Q: What does r2SCAN+U give for CrGeNbO₆ (No. 102)?
A: The magnetic moment is 0.00 μB per atom.

Task: estimate the DFT (r2SCAN) result for Ti₂Ni₂Zn (No. 71).
Answer: volume 13.7 Å³ per atom